bare TiN(100) slab, WCl5 adsorbed on a full inhibitor layer of acetic acid (bound by AcOH → C2H3O2* + ½ H2; 5.6 per nm²), less one molecule per cell,, 1.78 nm² periodic slab model | r2SCAN+rVV10 | nearest-neighbor distance from the molecule's Cl to surface Ti 2.56 Å | precursor W height above the top non-hydrogen atom of the undisturbed layer 0.1 Å | q_Bader of the adsorbed molecule -0.83 e